[rev-vdW-DF2] the reaction hfac* → CF3C(O)CC(CF3)O* + H* on Rh(100), hfac: hexafluoroacetylacetonate (remark: this method missed its lab check): E_a from the adsorbed reactant = 0.57 eV
[optB88-vdW on rev-vdW-DF2 geometries] bare NiAl(110), ordered monolayer of the amine C10H6F17N (R-NH2 → RNH2*, R = 1H,1H,2H,2H-perfluorodecyl), 2.47 molecules per nm², 2 per cell (remark: not checked against measurements): reaction energy per molecule relative to the uncoated surface and gas-phase molecules (negative = favorable) = -2.07 eV
[HSE] wurtzite GaN with 4.17% Ca and 4.17% Sn on the cation sublattice, stress-free, one quasi-random Ga44Ca2Sn2N48 cell, single domain (remark: the same calculation in r2SCAN+rVV10 missed its lab check): piezoelectric strain coefficient d33 = 3.3 pm/V, piezoelectric strain coefficient d31 = -1.6 pm/V, piezoelectric strain coefficient d15 = -3.4 pm/V, d33,f (clamped film, along c) = 2.38 pm/V
[G0W0@ωB97X-D3(BJ)//ωB97X-D3(BJ)] gaseous SiF2Br2, name: dibromodifluorosilane: BE of occupied level 1 (levels counted from the highest, degeneracies grouped) = 11.5 eV, BE of occupied level 2 (levels counted from the highest, degeneracies grouped) = 11.8 eV, BE of occupied level 3 (levels counted from the highest, degeneracies grouped) = 12.2 eV, BE of occupied level 4 (levels counted from the highest, degeneracies grouped) = 12.4 eV, BE of occupied level 5 (levels counted from the highest, degeneracies grouped) = 13.5 eV, BE of occupied level 6 (levels counted from the highest, degeneracies grouped) = 15.2 eV
[r2SCAN on r2SCAN+rVV10 geometries] bare Cu(111), P atom (bonded to 3 F, and to Cu of the surface) of intact adsorbed PF3, coverage 1.14 per nm²: Bader effective charge of phosphorus in the ground state = 2.40 e, Q_Bader of P (final state, incl. core-hole charge) = 2.08 e, increase in the adsorbate's Bader electron population with the core hole (an overestimate of the charge transfer) = 0.92
[r2SCAN+rVV10 on rev-vdW-DF2 geometries] bare W(110), ordered monolayer of the carboxylic acid C7HF5O2 (R-COOH → RCOO* + ½ H2, R = pentafluorophenyl), 4.04 molecules per nm², 2 per cell (remark: this kind of calculation missed its lab check; such changes were mostly too negative): work function change upon coating = -0.26 eV
[HSE06 on r2SCAN geometries] GaAs in F-43m, Se on As's site at the Ga core of the 90° Shockley partial, Burgers vector 1/6⟨112⟩, line along ⟨110⟩, glide plane (111), core structure: glide set, with the double-period reconstruction, one defect per 16.0 Å of line (remark: the same calculation in r2SCAN missed its lab check in Si; includes the potential of a charged line, which depends on the cell): defect–dislocation binding energy for q = +1, positive for attraction = 0.57 eV
[r2SCAN ΔSCF on r2SCAN+rVV10 geometries] hydroxylated monoclinic (-111) HfO2 with surface densities of 2.3 × 10¹⁴ cm⁻² terminal OH, 2.3 × 10¹⁴ cm⁻² bridging OH and 2.3 × 10¹⁴ cm⁻² H2O, surface Hf atom (bonded to 6 O, and to Cl of the adsorbate; 2.0 Å below the adsorbate-free surface's top heavy atom) beside intact adsorbed HfCl4, coverage 0.76 per nm² (remark: its lab check passed, but had no case like this; a bond of the surface opens; less sure for a transition metal in a compound): ΔBE(Hf 4f7/2) vs. the substrate peak = 0.35 eV, initial-state part of BE(Hf 4f7/2) − BE(substrate Hf 4f7/2) = 0.29 eV, core-hole screening contribution to the Hf 4f7/2 BE shift relative to the substrate signal = 0.06 eV
[r2SCAN molecular dynamics] cubic BN (boron nitride) in F-43m, No. 216, primary knock-on boron atom, bonded to 4 N, 184-atom cell at 0 K, kicked along [-1 0.15 0.55], 46° from pointing at a bonded neighbour, on a line that passes 0.7 Å from the N atom 2.9 Å ahead, one trajectory after a recoil of 97.2 eV: t(E_pot,max) = 36.2 fs, distance between the recoiling atom and its original site at the time of maximum PE = 3.83 Å, minimum B–B pair separation r_min attained in the simulation box = 1.05 Å, closest approach between any boron atom and any nitrogen atom in the cell = 0.78 Å, minimum N–N pair separation r_min attained in the simulation box = 1.05 Å
[r2SCAN ΔSCF on r2SCAN+rVV10 geometries] bare α-Al2O3 (1-102) substrate, surface Al atom (bonded to 5 O, and to O of the adsorbate; 0.2 Å below the adsorbate-free surface's top heavy atom) beside intact adsorbed EtOH, coverage 0.82 per nm²: ΔBE(Al 2p3/2) vs. the substrate peak = 0.12 eV, initial-state part of BE(Al 2p3/2) − BE(substrate Al 2p3/2) = -0.09 eV, core-hole screening contribution to the Al 2p3/2 BE shift relative to the substrate signal = 0.21 eV
[LC-ωPBE-D3(BJ)/SMD//B3LYP-D4] the aqueous cleavage of the Si-O bond of SiF-O at a corner of the cube Si8O12, whose other corners bear H (a cluster model of SiO2) by HF2⁻, 3 further explicit waters, etchant at 1 mol/L, associative path (remark: this method missed its lab check): Gibbs free energy of the reactant complex relative to the separated reactants at 25 °C = 33.4 kJ/mol, G(TS1) − G(separated reactants) for Si–F formation at 25 °C = 49.8 kJ/mol, G_rel of the 1st intermediate (adduct, T = 25 °C, referenced to separated reactants) = 31.4 kJ/mol, G_rel of the second TS (H transfer and Si–F bond formation, 25 °C, zero at the isolated reactants) = 52.5 kJ/mol, second-intermediate free energy referenced to the free reactants (adduct, 25 °C) = 40.7 kJ/mol, relative free energy ΔG of the adduct INT3 at 25 °C with the separated reactants as reference = 27.0 kJ/mol
[PBEsol on rescaled r2SCAN geometries] cubic Mo (molybdenum) in Im-3m, No. 229, Cl_Mo–S_Mo defect pair, 108-site supercell (remark: the same calculation in r2SCAN missed its lab check on indium's pairs in Cu and Ag; the two sharing one site, which wasn't tried, may be lower): maximum binding energy among the configurations examined (attraction positive) = 0.683 eV
[rev-vdW-DF2] reaction Si3H8* → SiH3SiHSiH3* + H* on Si-terminated tetragonal MoSi2(112) precovered with 3.6 (Cp) per nm², 1.65 nm² cell (remark: this method missed its lab check on clean surfaces' barriers; the barrier may be too high, as the path starts above the reactants' lowest state; the layer rearranges into a higher form than its reference, and a lower one may exist; the search may have missed a lower arrangement of the layer): E_a from the adsorbed reactant = 1.35 eV, transition-state energy referenced to the vapor-phase reactant = 0.94 eV
[PBEsol ΔSCF on r2SCAN+rVV10 geometries] clean Pd(111), N atom (bonded to 2 H and C) of intact adsorbed aniline, coverage 0.95 per nm² (remark: its lab check passed, but had no case like this): E_B(N 1s) (E_F = 0, calibrated to one experimental line) = 399.02 eV
[HSE06 on r2SCAN+rVV10 geometries] polar orthorhombic (Pca21) Hf0.5Zr0.5O2 with Zn on 3.12% of the cation sites and compensating vacancies on 1.56% of the O sites, clamped to the polar phase's (111) plane at 0% biaxial strain, in its own lowest orientation, one quasi-random Zr16Hf15ZnO63 cell (remark: not checked against measurements): highest occupied level relative to that of the polar Pca2_1 film, aligned at the anions = 0.00 eV, E_CBM − E_CBM(polar Pca21 film), aligned at the anions = 0.00 eV
[rev-vdW-DF2//r2SCAN+rVV10] β-Si3N4(10-10) with surface group densities of 4.5 nm⁻² for NH2 and 4.5 nm⁻² for NH, etch step (*N)3Si(NH2) + HF(g) + H2O(g) → (*N)3SiF + H2O(g) + NH3(g) (HF replacing NH2, with H2O as the proton's relay), 1.32 nm² cell (remark: not checked against measurements): net energy change from isolated reactants to isolated products = -0.87 eV, rxn energy (sep. reactants → sep. products, best site found) = -1.03 eV, ΔE_rxn from isolated reactants to adsorbed products (before desorption) = -1.92 eV
[GGA-PBEsol] Ce-doped polar orthorhombic ZrO2 (Pca2₁) with Ce on 12.5% of cation sites, (001) film at -2% biaxial strain, one quasi-random Zr28Ce4O64 cell, uniform polarization reversal through the tetragonal structure (remark: not checked against measurements): polarization switching barrier = 21.4 meV per formula unit, ΔE(reversed − initial), same dopant site occupancy = 4.5 meV per formula unit, switched charge density along c divided by two (P_s) = 53.0 μC/cm²
[r2SCAN+rVV10] hydroxylated β-Ga2O3(010) with 5.8 terminal and 5.8 bridging OH/nm², reaction O-H* + Ga(acac)3 → O-Ga(acac)2* + Hacac (first ligand exchange), 1.37 nm² cell (remark: a bond of the adsorbed molecule has already changed; that state lies past the path's highest saddle): ZPE correction to the adsorption energy of the unreacted adsorbed state = -0.02 eV
[LAK on r2SCAN geometries] amorphous Ga-Zn oxide (Ga:Zn = 1:5), O atom (bonded to 1 Ga and 3 Zn at 1.85 to 2.23 Å), defect-free, quenched sample 4 (remark: such values missed their lab check; a learned potential made the glass): ¹⁷O quadrupole coupling constant (C_Q) = 3.73 MHz
[rev-vdW-DF2//r2SCAN+rVV10] hydroxylated monoclinic ZrO2(-111), with 4.5 bridging OH per nm², reaction O-H* + AlMe2(OiPr) → O-AlMe(OiPr)* + CH4 (first ligand exchange), 1.33 nm² cell (remark: not checked against measurements; includes a rearrangement of the surface): energy change on reactant adsorption (adsorbed minus separated) = -2.75 eV
[HSE06 ΔSCF on r2SCAN geometries] In-Zn-O in the amorphous phase (In:Zn at. ratio 5:1), O atom (neighbours Zn at 1.89 Å (which has 4 O), In at 2.06 Å (5 O), In at 2.16 Å (4 O), In at 2.45 Å (6 O); 2.31 Å from the defect) at an O vacancy holding one H (charge +1; as H on metal; the missing O was bonded to 3 In; nearest metals In at 2.1 Å, In at 2.3 Å, In at 2.4 Å, Zn at 3.1 Å and In at 3.8 Å) (remark: not checked against measurements; a learned potential made the glass; without the cell's charged background, about 0.2 eV higher per unit of positive charge): O 1s BE shift vs. mean O BE of the defect-free film = 0.72 eV
[CCSD(T) with measured sublimation enthalpies] reaction Ni(Me-amd)2(g) → Ni(s) + 2 C2H4(g) + 4 HCN(g) + 3 H2(g), Me-amd: N,N'-dimethylacetamidinate: ΔH_rxn(298 K) = 5.27 eV
[r2SCAN+rVV10] one Mn atom on free-standing monolayer h-BN with a single B vacancy, at 4% biaxial tension, where it lands: Q_B(Mn) = 1.46 e, Hirshfeld atomic spin moment, Mn = 3.63 μB, total spin moment M_tot = 4 μB, shortest Mn-N distance = 1.82 Å
[r2SCAN on r2SCAN+rVV10 geometries] hydroxylated wurtzite ZnO(0001), with 5.6 bridging OH per nm², surface O atom (bonded to H and Zn, and to Sn of the adsorbate; accepting an H bond from O, donating an H bond to O; 0.7 Å above the adsorbate-free surface's top heavy atom) beside the adsorbed product of the step O-Sn(iPr)(NMe2)2* + H2O → O-Sn(iPr)(NMe2)(OH)* + HNMe2 (earlier: Sn(iPr)(NMe2)3 binds at O-H and loses NMe2 as HNMe2), coverage 0.92 per nm² (remark: the slab has an unscreened polarization field; the product may have lower forms): Bader effective charge of oxygen in the ground state = -1.30 e, Q_Bader of O (final state, incl. core-hole charge) = -0.88 e